DFT results

| compound | system | theory | nearest-neighbour La–O distance, charge state +1 [Å] | off-centre displacement of the La atom at charge +1 [Å] |
|---|---|---|---|---|
| rhombohedral BaTiO3 | lanthanum substitutional on titanium | HSE06 | 2.25 | 0.23 |